Calculated properties

(100)-oriented Ag₄TeO₅ surface (I4/m), film thickness 12.4 Å
functional: r²SCAN
DOS within ~0.2 eV of EF: 0.428 states/eV per atom

(100)-oriented Y₅SiSe₅ surface (C2/m), film thickness 18.2 Å
functional: r2SCAN+SOC
remark: doubtful: it includes the strain energy of another functional's geometry
E_surf: 1.26 J m-2

Hf₂TaSSe₅, neutral sulfur on the selenium site (site 2 of 5) in a sheet, 27-atom supercell
functional: r²SCAN
WF: 4.96 eV

CoPt₂Cu₄ (Immm)
functional: PBEsol
volume: 12.4 Å³ per atom

Hf3ZrC4 (P4/mmm), neutral C vacancy (next to 5 Hf and 1 Zr), 32-atom cell
functional: BEEF-vdW
DOS within ~0.4 eV of EF: 0.194 states/eV per atom

Al₈Si (I4/mmm), thallium dopant on an aluminum site (next to 10 Al and 2 Si), site fraction 1/64
functional: PET-OMat-S (machine-learned potential)
substitutional energy: 1.45 eV

(100)-oriented ordered GaP₀.₆As₀.₄ surface (C2), film thickness 17.5 Å
functional: WC
EA: 3.71 eV

KCdCl₃ (Imma), oxygen dopant on a chlorine site (4-fold site), site fraction 1/18
functional: HSEsol
calculated largest energy gap near the Fermi level: 2.849 eV
calculated HOMO-LUMO gap: 2.849 eV
cell spin magnetic moment: 1 μB
largest local spin magnetic moment μ_spin: 0.916 μB

Cs₂As₂P (Fmmm)
functional: r²SCAN
remark: doubtful: the cell and its end members may not have kept one structure
formation energy referenced to the Fmmm phases of Cs₂As₃ and Cs₂P₃: 21.09 meV per atom

(112̄0)-oriented In₃Al₂N₄As surface (R3m), film thickness 7.0 Å
functional: SCAN+rVV10
VBM depth below vacuum: 5.08 eV

α-Li₂IrO₃ (C2/m), bismuth dopant on an iridium site, site fraction 1/6
functional: rev-vdW-DF2
remark: doubtful: it includes the strain energy of another functional's geometry
substitutional energy: 0.38 eV

Sn₃CuO₄ (Amm2)
functional: r2SCAN+rVV10
DOS within ~0.2 eV of EF: 0.219 states/eV per atom

Ni₂GaP, (010)-cut slab, film thickness ~8 Å, plane indexed on the ordered lattice
functional: PBEsol
calculated E_gap: 0.00 eV

CaAgTeF (P4/nmm)
functional: PBEsol
effective mass of electrons: 0.21 mₑ

ordered Hf₀.₇₅Ti₀.₂₅SSe (Cm), isolated sheet, 1L nanosheet
functional: r2SCAN+D3(BJ)
E_form: -1.55 eV per atom

Ca₃FeN₃ (P6₃/m), neutral calcium self-interstitial, 28-atom supercell
functional: r²SCAN
DOS within ~0.4 eV of EF: 0.131 states/eV per atom
cell spin magnetic moment: 0.000 μB
largest local spin magnetic moment μ_spin: 2.962 μB

NaRhS2 (P-3m1), (10-10) surface, 9.3 Å film
functional: BEEF-vdW
EA: 4.96 eV

CaTi₂O₄ (Cmcm), phosphorus dopant on a titanium site, 8.33% P-doped
functional: r²SCAN
cell length a: 3.096 Å
lattice parameter b: 9.718 Å
c-axis lattice parameter: 10.08 Å
average distance from the impurity site to the 6 nearest atoms: 2.093 Å
volumetric strain based on volume per atom: 1.407 %

SrGa2B2O7 (R32), Al substituting for B, 1 in 8
functional: r2SCAN+rVV10
remark: doubtful: it includes the strain energy of another functional's geometry
substitutional energy: 0.30 eV

Ba3CaNi (R-3m), Co substituting for Ni, 1 in 7
functional: PET-OMat-S (machine-learned potential)
substitutional energy: 0.99 eV

Sn₂NiF₆ (P3̄)
functional: HSE06
net magnetic moment μ: 0.22 Bohr magnetons per atom

K₂AgSb (Cmcm), cadmium dopant on a silver site, site fraction 1/8
functional: PBEsol
remark: doubtful
substitutional energy: 0.53 eV

Hf2Co3Ge (P63/mmc)
functional: PBEsol
single-crystal elastic constant C33: 361.4 GPa
single-crystal elastic constant C44: 53.03 GPa
ν_VRH: 0.309
longitudinal acoustic velocity (polycrystalline average): 5.096 km s⁻¹
transverse elastic wave velocity in the polycrystal: 2.677 km s⁻¹
θD from elastic constants: 373.9 K

Pd₅Au₂Te (C2/m), silver dopant on a palladium site (next to 8 Pd and 4 Te), site fraction 1/20
functional: MACE-MPA-0 (machine-learned potential)
substitutional energy: 0.17 eV

NbW₃S₃Se₅ (Pm)
functional: vdW-DF2
DOS within ~0.4 eV of EF: 0.266 states/eV per atom

(112̄0)-oriented ordered Sn₀.₂Ge₀.₈S₀.₆Te₀.₄ surface (R3m), film thickness 4.0 Å
functional: HSE06
calculated E_gap: 1.64 eV

BaHBr₂ (P2/m)
functional: optPBE-vdW
volume: 29.6 Å³ per atom

Pt₈PdAl₂ (P1̄), neutral missing platinum atom (site 4 of 4), 33-atom supercell, referenced to the pure elements
functional: r2SCAN+rVV10
formation energy: 1.47 eV

BaPt₄In₆ (P6̄m2), gallium dopant on an indium site (12-fold site), site fraction 1/18
functional: HSE06
DOS within ~0.4 eV of EF: 0.285 states/eV per atom

Ti₂HfSnS₈ (P1̄)
functional: rev-vdW-DF2
DOS within ~0.4 eV of EF: 0.185 states/eV per atom
formation energy referenced to the C2/m phases of TiSnS₄ and TiHfS₄: 16.26 meV per atom

(100)-oriented CaPt₂GaSi surface (P4/nmm), film thickness 4.1 Å
functional: PET-MAD-S 1.6 (machine-learned potential)
E_surf: 1.05 J m-2

NiPt, (001)-cut slab, thickness ~8 Å, Co replacing the outermost Ni atoms
functional: PBEsol+DMFT
calculated E_gap: 0.00 eV